| compound | space group | case | theory | redness a* | yellowness b* | chroma C* | share of sunlight that a flat surface absorbs [%] | transmittance of daylight through a film 200 nm thick [%] | width of the hyperbolic range of photon energy [eV] |
|---|---|---|---|---|---|---|---|---|---|
| La₂BiO₂ | I4/mmm | wavelength: 555, thickness: 200 | PBEsol | -2 | -17 | 17 | 54 | 27 | 1.49 |